Computed values

Q: What does PET-OMAD-S (machine-learned potential) give for TaV2MoCN3 in P3m1, trigonal?
A: The volume is 9.5 Å³/atom.

Q: What does rigid-ion Morse (force field) give for ordered Sn0.75Ge0.25O2 in Cmmm, orthorhombic (under uniaxial strain of +1% in the [010] direction)?
A: The energy relative to the unstrained cell is 1.463 meV/atom and the uniaxial stress, positive in tension is 4.105 GPa.

Task: estimate the PBEsol result for ordered Sn0.125Si0.375Ge0.5 in Cm, monoclinic.
Answer: volume 22.9 Å³/atom

Q: What does PBE give for Zn2SeTe in P-6m2 (on the lattice of Mn2SeTe)?
A: The mean distance to the nearest neighbour is 2.742 Å and the mean distance from the Zn site to its 7 nearest neighbours is 2.801 Å.

Task: estimate the PET-OMat-S (machine-learned potential) result for ZrTaW2Mo4 in R-3m, rhombohedral.
Answer: shear modulus (Hill average) 84.50 GPa, Young's modulus (Hill average) 225.5 GPa, elastic constant C11 335.9 GPa, elastic constant C12 169.0 GPa, elastic constant C13 177.7 GPa and elastic constant C33 319.3 GPa

Task: estimate the PBE result for MgAl2HfO6 in R32, rhombohedral.
Answer: volume 9.7 Å³/atom

Q: What does LDA give for 4H-SiC in P63mc, hexagonal ((0001) in-plane biaxial strain of -4.5%, no out-of-plane cell relaxation)?
A: The energy relative to the unstrained cell is 90.74 meV/atom and the mean in-plane stress, positive in tension is -34.57 GPa.

Task: estimate the PBE result for LiPbN in P42/mmc (remark: doubtful).
Answer: lowest optical phonon at the zone centre (negative if imaginary) -83.94 cm⁻¹

Task: estimate the PET-OMAD-S (machine-learned potential) result for ordered Hf1.5Zr0.5N in Amm2, orthorhombic (biaxial ε_∥ = -3%, (001) plane).
Answer: volume 14.7 Å³/atom

Q: What does PBEsol give for Cs4MgAs2Cl12 in R-3m?
A: The formation energy is -1.55 eV/atom.

Q: What does GW (G0W0 from PBE) give for InAlSeTe in P3m1, trigonal?
A: The calculated band gap is 1.12 eV.

Task: estimate the LDA (VWN) result for HfNb3Si4 in Pmmm, orthorhombic.
Answer: calculated band gap 0.00 eV